Computed values

[DFT (r2SCAN)] Nb2Co7 (space group Fmmm), (010) surface, ending in Nb2Co over 2 Co and, on the other side, ending in 2 Co over 2 Co and 2 Co: mean surface energy = 2.64 J/m², mean tensile surface stress averaged over directions = 0.8 N/m
[hybrid DFT (HSE06)] beta-triboron silicide, (0 1 1) facet, top layer 2 B, then SiB3, from the bulk band edges: ionization energy = 6.7 eV